Calculated properties

crystal  space group  case  method  remark  top optical phonon [cm-1]
RuIn3  P4_2/mnm  +0.8% uniaxial deformation along [110]  r2SCAN  without LO-TO splitting  245
PtCu2  Fm-3m  in the PtAl2 lattice  HSE12s  without LO-TO splitting  167
NaAgF6  R-3  -  SevenNet-l3i5 (machine-learned potential)  without LO-TO splitting  568
Li2Cd2PAs  R3m  -  PBEsol  without LO-TO splitting  315
Mg3CdSe2Te2  R3m  -  PET-MAD-S 1.6 (machine-learned potential)  without LO-TO splitting  318
Sn3S2Se4  P3m1  -1% uniaxial deformation along [0001]  r²SCAN+D3(BJ)  without LO-TO splitting  324
BeHgGeTe4  I-4  -  PBEsol  without LO-TO splitting  453
K2SnF6  P-31m  -  SG4  without LO-TO splitting  540
SrAgBi  P6_3/mmc  -  MACE-MPA-0+D3(BJ) (machine-learned potential)  without LO-TO splitting  134
Cu2ZrP2  P-3m1  uniaxial ε_[0001] = +4.5%, ε_⊥ = 0  PET-OMat-S (machine-learned potential)  without LO-TO splitting  303
ordered Sn0.3Ge0.6Si0.1  R3m  -  PET-OMat-S (machine-learned potential)  without LO-TO splitting  358
B4PAsSb2  Pmm2  at 6 GPa  HSE06  without LO-TO splitting  757
Pb2ScNbO6  R-3  -  HSE06  without LO-TO splitting  813
CrGa2S4  P-3m1  -0.75% biaxial strain in the (0001) plane  r²SCAN+rVV10  without LO-TO splitting  381
CdZr2N  R3m  -  PBEsol  without LO-TO splitting  535
AlS  P6_3/mmc  -  rVV10  without LO-TO splitting  481
CoCr2SnO6  R3  -  r2SCAN  without LO-TO splitting  649
CrNi3S4  P-43m  -  HSE06  without LO-TO splitting  489
InGa3As2Sb2  R3m  -  r2SCAN  without LO-TO splitting  254
Sn4PbTe5  I4  -  PBEsol  without LO-TO splitting  107
IrTeBr  P3m1  in the IrTeCl lattice  rev-vdW-DF2  without LO-TO splitting  226
LiCuSe  P-6m2  -  vdW-DF  without LO-TO splitting  217
Ga3AlP3Sb  Amm2  -  HSE06  without LO-TO splitting  398
Ca3Ga2As4  C2/c  in the Ca3Ga2P4 lattice  r2SCAN  without LO-TO splitting  302
ZnSiAs2  R3m  at 1.5 GPa  PBEsol  without LO-TO splitting  434
chalcopyrite MgSiAs2  -  -  PET-OMAD-S (machine-learned potential)  without LO-TO splitting  385
BaAg2Si2  I4/mmm  (110) biaxial strain, ε = -1%  HSE06  without LO-TO splitting  387
Nb2Cr3Mo  R-3m  -  r2SCAN  without LO-TO splitting  394
Mo3S3Se2Te  P3m1  +1.6% uniaxial deformation along [1-100]  BEEF-vdW  without LO-TO splitting  430
In2GeTe  I-42d  +0.8% biaxial strain in the (001) plane  r2SCAN  without LO-TO splitting  240
KNa2PO4  I-42m  -  PBEsol  without LO-TO splitting  974
In2SiO  I-42d  -  MACE-MPA-0 (machine-learned potential)  without LO-TO splitting  311